Computed values

According to PBEsol, Ti₃Ir₂ZnGaAl₂ (Amm2, no. 38) has a bulk modulus of 168 GPa.